First-principles data

Task: estimate the TASK result for a Ce substitutional on Hf in rocksalt HfN (1 in every 16 substituted).
Answer: DOS within ~0.4 eV of EF 0.310 states/eV per atom

Q: What does DFT-LDA give for a Cd substitutional on Zn (next to 8 Sc and 6 Zn) in Sc-Fe-Zn compound Sc5FeZn4 (P4/mmm) (1 in every 16 substituted)?
A: The DOS within ~0.4 eV of EF is 0.892 states/eV per atom.

Q: What does HSE06 hybrid DFT give for Co5B2Si (Fmmm) (remark: doubtful: the run may have ended in a false, metastable or unconverged electronic or spin state)?
A: The DOS within ~0.4 eV of EF is 0.188 states/eV per atom, the spin polarization near EF is -4.51 % and the maximum local spin moment is 1.527 μ_B.

Q: What does r²SCAN+D3(BJ) give for a neutral Se-on-S antisite (site 3 of 4) in W3VS4Se4 (P3m1) (36-atom supercell)?
A: The DOS within ~0.4 eV of EF is 0.105 states/eV per atom, the spin polarization near EF is -41.81 %, the total spin moment ms of the cell is 2.822 μ_B and the maximum local spin moment is 0.958 μ_B.

Q: What does HSE06 hybrid DFT give for a neutral Co vacancy in TaCoSi (Pnma) (24-atom cell)?
A: The DOS within ~0.4 eV of EF is 0.293 states/eV per atom.

Q: What does r2SCAN meta-GGA give for N substituting for C (next to 5 Ti and 1 V) in Ti2VC3 (I4/mmm) (16.7% N)?
A: The DOS within ~0.4 eV of EF is 0.389 states/eV per atom.

Task: estimate the r2SCAN meta-GGA result for HfMn4In (F-43m).
Answer: DOS within ~0.4 eV of EF 0.605 states/eV per atom, spin polarization near EF -5.10 % and maximum local spin moment 3.638 μ_B

Q: What does TM give for CaYS2 (calcium yttrium sulfide) (R-3m)?
A: The DOS within ~0.4 eV of EF is 0.338 states/eV per atom.

Q: What does DFT-LDA give for a neutral Ti-on-Ge antisite in Ti6Ge2Si (P31m) (54-atom cell)?
A: The DOS within ~0.4 eV of EF is 0.806 states/eV per atom.

Q: What does N12 give for the Y-Rh-Ag-In compound Y3Rh2AgIn3 (P31m)?
A: The DOS within ~0.4 eV of EF is 0.631 states/eV per atom.

Q: What does DFT (PBEsol) give for a neutral Al-on-Co antisite (site 1 of 2) in VCo4Al5 (P4/mmm) (40-atom cell)?
A: The DOS within ~0.4 eV of EF is 0.529 states/eV per atom.

Q: What does r2SCAN meta-GGA give for a neutral Bi-on-Sb antisite (site 1 of 2) in Sr8BiSb5 (I-4) (28-atom cell)?
A: The DOS within ~0.4 eV of EF is 0.732 states/eV per atom.

Q: What does HISS give for the Mo-Ru-Al compound MoRu4Al3 (I4/mmm)?
A: The DOS within ~0.4 eV of EF is 0.238 states/eV per atom.

Q: What does vdW-DF3-opt2 give for the Y-Rh-Cu-Ga compound YRh4CuGa2 (P4/mmm)?
A: The DOS within ~0.4 eV of EF is 0.516 states/eV per atom.

Q: What does WC give for the neutral B interstitial in Hf-Mn-Ir compound Hf3MnIr2 (P4/mmm) (24-atom supercell)?
A: The DOS within ~0.4 eV of EF is 0.559 states/eV per atom.

Q: What does r²SCAN+rVV10 give for Ru substituting for Ta in 1T-TaS2 (P-3m1) (1 in 9)?
A: The DOS within ~0.4 eV of EF is 0.375 states/eV per atom.